First-principles data

tetragonal HfPd8 (I4/mmm) | HSE06 hybrid DFT | cell volume per atom: 15 Å³ per atom
rhombohedral Y4PdAu2Zn (R-3m), uniaxially strained by +2% along [11-20], zero transverse strain | r2SCAN meta-GGA | average nearest-neighbor distance ⟨dNN⟩: 3.038 Å | shortest Pd–neighbor distance in the first coordination shell: 3.008 Å | longest Pd–neighbour distance in the first coordination sphere: 3.109 Å
PrRhSi (P4/nmm) | r2SCAN meta-GGA (remark: doubtful: the cell isn't fully relaxed) | E_f: -1.1 eV per atom
4H-ZnS (P6_3mc), [1-100] axis strained uniaxially by -2% | HSE06 hybrid DFT | calculated minimum direct band gap: 3.291 eV; vs lab value: unstrained ZnS (4H, P63mc): band gap 3.85 eV
orthorhombic H4Hg2N2BrCl (Pmm2), under biaxial strain of +2.4% in the (001) plane, other dimensions fixed | DD-r2SCANH | calculated electronic band gap: 4.3 eV
rhombohedral Pd3WSe5 (R3) | DFT-LDA (remark: doubtful: it includes the strain energy of another functional's geometry) | E_f: -0.1 eV per atom
orthorhombic Ni2MnFe (Pmmm) | HSE12 | magnetization M: 2.1 μB/atom
cubic NbSe2 (Pa-3) | rVV10 | K0: 95 GPa; vs lab value: NbSe2 (P63/mmc): bulk modulus 41 GPa
TiIr2 (Cmcm) | DFT-LDA (remark: doubtful: it includes the strain energy of another functional's geometry) | E_f: -0.6 eV per atom
Cd3ZnSe4 (R3m) | HSE06 hybrid DFT | K0: 52 GPa
monoclinic NbW2S3Te3 (Cm) | r2SCAN+D3(BJ) | E_f: -0.6 eV per atom
Ni3Au4 (I4/mmm), -2.4% uniaxial strain along [100] | PET-OMat-S (machine-learned potential) | energy relative to the unstrained structure: 1.103 meV atom⁻¹ | longitudinal stress in uniaxial tension (+) or compression (−): -1.175 GPa